Simulation summary

Ga6In2AsPSb6 [No. 44] by r2SCAN -> energy of mixing from InGa3PSb3 and InGa3AsSb3 in the Amm2 structure 0.353 meV/atom